First-principles data

Within transition-state theory on HSE06-D3(BJ)//r2SCAN+rVV10, the reaction O-H* + HfCl4 → O-HfCl3* + HCl at a full inhibitor layer of (dimethylamino)dimethyl(3,3,3-trifluoropropyl)silane (bound by SiMe2(C2H4CF3)(NMe2) + H* → SiC5H10F3* + C2H7N; 2.1 per nm²), less one molecule per cell, on a-SiO2 with a surface OH coverage of 4.1 per nm² (cell footprint 1.45 nm², gas pressure set to 10 Pa) (remark: not checked against measurements; one patch of a glass that a learned potential made; the slab has a lower form; with estimated vibrations) is found to have a log10 of the net rate per site in s⁻¹, ignoring competing reactions (150 °C) of 3.9, a log10 of the net rate per site in s⁻¹, ignoring competing reactions (250 °C) of 3.2 and a log10 of the net rate per site in s⁻¹, ignoring competing reactions (350 °C) of 2.6. The reaction HfCl4 → HfCl3* + Cl* at a full inhibitor layer of butylphosphonic acid (bound by BuPO3H2 → PC4H10O3* + ½ H2; 5.7 per nm²), less one molecule per cell, on bare Ru(0001) slab (cell footprint 1.57 nm², gas pressure set to 10 Pa) was studied in transition-state theory on optB88-vdW//r2SCAN+rVV10 (remark: not checked against measurements; from a constrained structure, not a true saddle; the inhibitors move aside, over an unknown barrier; the reference layer relaxed to a lower form; the top may be a constrained point on the way into the layer; with estimated vibrations), where its log10 of the net rate per site in s⁻¹, ignoring competing reactions (250 °C) equals -14.7 and its log10 of the net rate per site in s⁻¹, ignoring competing reactions (350 °C) equals -12.4. The reaction [C6H6N]* + SiH3(NSi2H6) → NSi2H6* + [C6H6N]SiH3 at a full inhibitor layer of aniline (bound by aniline → C6H6N* + ½ H2; 5.4 per nm²), less one molecule per cell, on bare Cu(111) slab (cell footprint 1.48 nm², gas pressure set to 10 Pa) was studied in transition-state theory on rev-vdW-DF2//r2SCAN+rVV10 (remark: not checked against measurements; a higher saddle may lie on the way; from a constrained structure, not a true saddle; other bonds change too; the by-product is still bonded; the top may be a constrained point on the way into the layer; with estimated vibrations), where its log10 of the net rate per site in s⁻¹, ignoring competing reactions (150 °C) equals -25.0, its log10 of the net rate per site in s⁻¹, ignoring competing reactions (250 °C) equals -20.2 and its log10 of the net rate per site in s⁻¹, ignoring competing reactions (350 °C) equals -16.9. The reaction O-H* + MoOCl4 → O-MoOCl3* + HCl on a-HfO2 with a surface OH coverage of 6.7 per nm² (lateral cell area: 1.19 nm²) was studied in optB88-vdW//r2SCAN+rVV10 (remark: not checked against measurements; one patch of a glass that a learned potential made), where its reaction energy (from the separated reactants to the separated products) equals -1.41 eV. The reaction Co(CO)3(NO) → O* + C3CoNO3* on clean TiN (100) facet (cell footprint 1.16 nm², gas pressure set to 10 Pa) was studied in transition-state theory on r2SCAN+rVV10 (remark: this method missed its lab check on sticking probabilities; its electronic state is in doubt; other bonds change too), where its log10 of the reverse rate constant in s⁻¹ (250 °C) equals -1.6 and its log10 of the reaction probability per collision (250 °C) equals 0.0. Within transition-state theory on rev-vdW-DF2//r2SCAN+rVV10, the reaction [C4H9S]* + MoCl5 → Cl* + [C4H9S]MoCl4 at a full inhibitor layer of butanethiol (bound by BuSH → C4H9S* + H*; 4.4 per nm²) on clean NiSi(010) facet (space group No. 62 in the Pnma setting, shortest lattice vector b) (cell footprint 1.13 nm², gas pressure set to 10 Pa) (remark: not checked against measurements; each molecule is taken to wait as the bound ion; from a constrained structure, not a true saddle; other bonds change too; the products lie above the transition state; the slab has a lower form; with estimated vibrations) is found to have a log10 of the reverse rate constant in s⁻¹ (400 °C) of 4.9. Within rev-vdW-DF2//r2SCAN+rVV10, the reaction [C4H9S]* + Mo(MeCp)(CO)2(NO) → MeCp* + [C4H9S]Mo(CO)2(NO) (Mo(MeCp)(CO)2(NO) = dicarbonyl(methylcyclopentadienyl)(nitrosyl)molybdenum) at a full inhibitor layer of butanethiol (bound by BuSH → C4H9S* + ½ H2; 6.1 per nm²), less one molecule per cell, on bare W(110) (1.48 nm² cell) (remark: not checked against measurements; from a constrained structure, not a true saddle; the reference layer relaxed to a lower form) is found to have a transition-state energy (relative to the separated reactants) of 2.81 eV and an activation barrier (from the adsorbed state) of 3.36 eV. Within transition-state theory on optB88-vdW//r2SCAN+rVV10, MoO2Cl2 adsorbed on a full inhibitor layer of trimethoxy(phenyl)silane (bound by SiPh(OMe)3 + H* → SiC8H11O2* + CH4O; 1.8 per nm²), less one molecule per cell, on amorphous Al2O3 with 7.2 OH per nm² (1.11 nm² cell, gas at 10 Pa) (remark: not checked against measurements; one patch of a glass that a learned potential made; the slab has a lower form; with estimated vibrations) is found to have a log10 of the equilibrium fractional coverage by the intact molecule, ignoring reactions (400 °C) of -3.6.